PBE0-D3(BJ)//ωB97X-D3(BJ) run on In + F dissociation channel of the isolated InF molecule (remark: not checked against measurements) finished: bond cleavage energy at 0 K = 5.22 eV
r²SCAN run on grain-boundary diffusion of S along the Σ11 (113)[1-10] symmetric tilt boundary of fcc Rh (remark: this method missed its lab check) finished: Q ∥ [1-10] (incl. any defect formation) = 1.80 eV, Q ∥ [33-2] (incl. any defect formation) = 2.14 eV, change in diffusion activation energy from bulk to boundary (direction of lowest activation energy) = -0.37 eV, Qgb − Qv + E_seg (minimum over directions, E_seg < 0 for segregation) = -1.00 eV
rev-vdW-DF2 run on CH3NCH adsorbed on Co(0001) finished: Bader charge on the adsorbate (net) = -0.53 e, work function shift on adsorption at 1 adsorbate per 0.85 nm² = -0.86 eV, highest harmonic vibrational frequency of the adsorbate = 3010 cm-1
r²SCAN on HSE06 geometries run on monoclinic Ga2O3, O(i)–Al(Ga) center, charge +1, spin 1/2, on the Ga site with 6 O at a mean 2.00 Å, about C1 symmetry, nucleus: Ga with 4 O at 1.79 to 2.06 Å, 2.41 Å from the atom with the most spin (remark: the isotropic part lacks core polarization; in a test radical the isotropic part was over 25% off the all-electron value) finished: ⁶⁹Ga isotropic hyperfine coupling = -7.39 MHz, anisotropic part (A∥ − a_iso)/2 of the ⁶⁹Ga hyperfine interaction = 1.16 MHz